Calculated properties

YTiNbO6 (space group P21/c)
functional: DFT-r2SCAN
dE_g/dP: -1.3 meV/GPa
theoretical change in band gap per unit volumetric strain: 0.22 eV
theoretical volume deformation potential of the minimum direct band gap: 0.25 eV
bulk modulus −V(∂P/∂V): 160 GPa